Computed values

formula, space group, system, method, result
MgCd2ZnTe4, R3m, -, PBEsol, lowest optical phonon at the zone centre (negative if imaginary) 23.90 cm⁻¹
BiO2, C2/c, +2% uniaxial strain along [001], PBEsol, lowest optical phonon at the zone centre (negative if imaginary) 52.09 cm⁻¹; mean electronic relative permittivity 7.326; long-wavelength refractive index (mean over directions) 2.707